r2SCAN meta-GGA predicts that an In atom (bonded to 6 O; 4.00 Å from the defect) at an O vacancy (charge 0; the missing O was bonded to 3 In and 1 Ga; nearest metals In at 2.1 Å, In at 2.1 Å, Ga at 2.2 Å, In at 2.4 Å and In at 2.6 Å) in amorphous In-Ga-Zn oxide (In:Ga:Zn = 3:1:1) (remark: not checked against measurements; a learned potential made the glass; it may ionize in a larger cell; with the core hole its sign may differ) has an initial-state chemical shift of the In 1s binding energy from its mean in the defect-free film of 0.04 eV and an In 1s BE shift (initial state only, same atom, defective minus pristine) of 0.28 eV.

DD-PBE0 predicts that H interstitial in low-density amorphous InGaZnO4 (5.24 g/cm³) (Fermi level at the conduction band minimum, against ½H2) (remark: a learned potential made the glass; not checked against measurements; some of its traps are shallow in r2SCAN, and may ionise in a larger cell) has a root-mean-square deviation of the formation energy from its site average, charge -1 of 0.45 eV.

ωB97M-V//ωB97X-D3(BJ) gives gas-phase bond cleavage in TeOF4⁻ yielding TeOF3 + F⁻ (remark: not checked against measurements; unsure, as CCSD(T) disagrees) a ΔE_diss(0 K) of 3.52 eV.

ωB97M-V//r2SCAN+rVV10 gives the etch reaction ZnO(s) + 2 HCOOH(g) → Zn(HCOO)2(g) + H2O(g) of bulk ZnO (space group P63mc) (remark: only r2SCAN+rVV10 has a lab check's verdict) an overall energy of reaction per atom etched of 0.87 eV.

HSE06-D3(BJ)//r2SCAN+rVV10 with a ωB97M-V cluster correction predicts that the etch step (*O)2SiF2 + MeOH(g) → (*O)SiF2(OCH3) + *OH (MeOH breaking the Si-O back bond) on α-quartz SiO2(0001) with 9.7 geminal silanols per nm² (1.44 nm² cell) (remark: not checked against measurements) has a ΔE_ads prior to reaction (< 0 when bound) of -0.78 eV and an E(product) − E(separated reactants) of -0.24 eV.

r2SCAN+rVV10 on r2SCAN geometries predicts that an additional molybdenum atom in the amorphous SiO2 matrix (charge 0, mean over cells) (remark: not checked against measurements; a learned potential made the glass; an electronic state is unsure; charge or spin leaves the guest in some cells) has a barrier for 10 Å migration out of its deepest site of 2.18 eV.

rev-vdW-DF2 gives the reaction cyclo[C(CH3)CH2CH2CHCH]* → MeCpH* + H* on Al/Sc-terminated Al3Sc(111) (MeCpH: 1-methylcyclopentadiene) (remark: not checked against measurements) a surface reaction energy ΔE, each adsorbate in its own cell of -0.12 eV.

r2SCAN ΔSCF on r2SCAN+rVV10 geometries predicts that a surface Ti atom (bonded to 5 O, and to O of the adsorbate; 0.8 Å below the adsorbate-free surface's top heavy atom) beside reacted MoOCl4 (split into Cl3MoO (on O and Ti) and Cl (on Ti)) on clean anatase TiO2(101) (coverage 0.86 per nm²) (remark: its lab check passed, but had no case like this; its calibration, in a metal, may not carry over; other products may be lower; less sure for a transition metal in a compound) has a Ti 2p3/2 core-electron binding energy (CEBE) from the adsorbate-free substrate's vacuum level on a scale anchored to one measured line of 463.26 eV.

DFT-LDA gives wurtzite Al0.75Sc0.25N containing 4.17 at.% lutetium relative to total cations (stress-free, one quasi-random Al34Sc12Lu2N48 cell) (remark: the same calculation in r2SCAN+rVV10 missed its lab check) a kt2 (electromechanical coupling) of 20.1 %.

rev-vdW-DF2 predicts that an ordered monolayer of the amine C8H19N (R-NH2 → RNH2*, R = octyl) on bare monoclinic HfO2(001) substrate (2.53 molecules per nm², 2 per cell) (remark: this kind of calculation missed its lab check; such changes were mostly too negative; includes a rearrangement of the surface) has a ΔWF upon coating (vacuum-level offset, band bending not included) of -1.81 eV.

rev-vdW-DF2 predicts that H atom adsorbed on the Mo(111) surface (remark: this method missed its lab check) has an E_f [reference species: H2(g)] of -0.56 eV.

r2SCAN meta-GGA gives interstitial Ni in wurtzite AlN (space group P63mc) a net atomic charge of Ni from Bader analysis, defect charge state +2 of 0.73 e, a net atomic charge of Ni from Bader analysis, defect charge state +1 of 0.17 e, a net atomic charge of Ni from Bader analysis, defect charge state 0 of -0.41 e and a net atomic charge of Ni from Bader analysis, defect charge state -2 of -1.67 e.

r2SCAN (VASP) predicts that substitutional Si solute on the Ge site at a coherent (111) twin boundary in Ge (space group Fd-3m, cubic) (charge 0) has a relaxation volume far from the fault of -3.2 Å3.

HSE06 hybrid DFT gives an O-vacancy defect near the Hf0.5Zr0.5O2(100) (orthorhombic)/Al2O3 (amorphous) interface (0.0 Å into the amorphous Al2O3 from interface 1, total charge +1, reaction: H in the O vacancy → the vacancy + H on a nearby anion) (remark: one path at one site in one model; the products have a lower arrangement; not checked against measurements) a reverse activation energy of 0.12 eV and a ΔE_rxn of 2.56 eV.

RPBE on rescaled rev-vdW-DF2 geometries gives a single As_Si defect 2.7 Å beneath the Si-terminated IrSi(011) surface (axes b < a < c) (remark: the same calculation in rev-vdW-DF2 missed its lab check on pure metals; reference state: a whole plane shifted sideways, so it may depend on the slab's size) a seg. energy (ref. like site at depth 4.5 Å, negative favors this site) of 0.24 eV.

optB88-vdW on rev-vdW-DF2 geometries gives an ordered monolayer of the thiol C11H25NS (R-SH → RS* + ½ H2, R = 11-aminoundecyl) on bare Au(111) (3.92 molecules per nm², 2 per cell) (remark: not checked against measurements; noisy by about 0.05 eV; without the herringbone reconstruction) a WF of the uncoated surface of 5.51 eV.

r2SCAN meta-GGA predicts that a zinc dopant on an aluminum site complexed with hydrogen in an interstitial position in corundum (Al2O3) (charge 0, C1 symmetry, local vibrational mode: the highest of 3, mainly a stretch of O-H) (remark: rough, as the stretch pulls hard on its neighbours) has a harm. freq. of 3192 cm^-1, a harmonic vibrational frequency of the deuterated defect (H → D) of 2327 cm^-1 and a harmonic LVM frequency with one ¹⁶O located 0.99 Å from the defect H replaced by ¹⁸O of 3181 cm^-1.

harmonic transition-state theory on r2SCAN+rVV10//rev-vdW-DF2 predicts that SiCl2F* → SiCl2* + F* on the Si-terminated C54-TiSi2(111) surface (remark: the same calculation in rev-vdW-DF2 missed its lab check on barriers) has a log10(k_f/s⁻¹) at 200 °C of 7.4, a log10(k_f/s⁻¹) at 300 °C of 8.3, a log10(k_f/s⁻¹) at 400 °C of 9.0 and a log10 of the reverse rate constant in s⁻¹ at 300 °C, per site at unit coverages of 11.3.

r2SCAN meta-GGA predicts that Zn(i) diffusion in HfN (space group Fm-3m, cubic) has a q_Bader(Zn) at the transition state of 0.44 e, a magnetic moment of Zn at the transition state of 0.0 Bohr magnetons, a defect relaxation volume in the saddle-point configuration of 20.9 Å3, a minimum Zn-N distance at the transition state of 1.84 Å and a minimum Zn-Hf distance at the transition state of 2.23 Å.

harmonic transition-state theory on r2SCAN+rVV10//rev-vdW-DF2 predicts that the reaction Mo(CH3C(CH2)(CH3)N)((CH3)3CN)* → Mo((CH3)3CN)* + CH3C(CH2)(CH3)N* on Si-terminated hexagonal MoSi2(10-11) (remark: the same calculation in rev-vdW-DF2 missed its lab check on barriers; the saddle has no imaginary mode on a rigid slab) has a log10(k_f/s⁻¹) at 200 °C of 1.1, a log10(k_f/s⁻¹) at 300 °C of 3.2, a log10(k_f/s⁻¹) at 400 °C of 4.7 and a log10 of the reverse rate constant in s⁻¹ at 300 °C, per site at unit coverages of 1.9.

PBE0-D3(BJ)//ωB97X-D3(BJ) predicts that the gas-phase dissociative ionization e⁻ + Sn(O)Me → SnMe⁺ + O + 2 e⁻ (remark: not checked against measurements) has a thermodynamic threshold (T = 0 K) of 10.42 eV.

r2SCAN ΔSCF on r2SCAN+rVV10 geometries predicts that a Si atom (in Cl2Si; bonded to 2 Cl, and to 2 Co of the surface) of reacted SiH2Cl2 (split into Cl2Si (on Co) and 2 × H (on Co)) on bare Co(0001) (coverage 1.19 per nm²) (remark: not checked against measurements; other products may be lower) has a vacuum-referenced Si 2p3/2 binding-energy shift (work function of the adsorbate-free surface added) vs. gas-phase SiH2Cl2 (Si bonded to 2 H and 2 Cl) of -3.43 eV, an initial-state contribution to the Si 2p3/2 core-level shift relative to Si bonded to 2 H and 2 Cl in gas-phase SiH2Cl2, after adding the work function of the adsorbate-free surface of 0.20 eV and a final-state (screening) part of the Si 2p3/2 shift (relative to Si bonded to 2 H and 2 Cl in gaseous SiH2Cl2, after adding the adsorbate-free surface's work function) of -3.63 eV.

r2SCAN meta-GGA predicts that RuAl (space group Pm-3m, cubic) (under a constant hydrostatic pressure of 8 GPa, in tension along [100], other stresses relaxed, stress and strain counted from the hydrostatic state) (remark: not checked against measurements) has an ideal tensile strength (ITS, first local maximum in true stress) of 29.4 GPa and a critical engineering strain ε_c at peak tensile stress of 16.3 %.

HSE06 (relaxed in HSE06) predicts that a single N-for-O substitution in an amorphous oxide with cation composition In:Ga:Zn = 10:1:1 (at an O site originally bonded to Ga at 1.87 Å, In at 2.19 Å, In at 2.31 Å) (remark: a learned potential made the glass; not checked against measurements, and a related check on crystals missed; the RPA puts such levels lower in energy; one site in one model) has a (+1/-1) CTL below the CBM of 0.39 eV.